zinc-blende InAs in F-43m; r2SCAN meta-GGA; high-frequency dielectric constant ε$_∞$ (r2SCAN): 13.79 [measured: electronic permittivity 11.8 (cubic)]